Computed values

We ran HISS on CuPtSn8 (C222) and found that its calculated bandgap energy is 0.00 eV.

When B3P2Sb (P3m1) (+0.75% biaxial strain in the (0001) plane) is calculated with MGGAC, the calculated bandgap energy is 0.74 eV.

When CaO2 (Pna2_1) is calculated with DFT-HSE06, the calculated bandgap energy is 5.94 eV.

When GeSb2Se4 (R-3m) (under 1.5 GPa pressure) is calculated with rVV10, the calculated bandgap energy is 0.00 eV.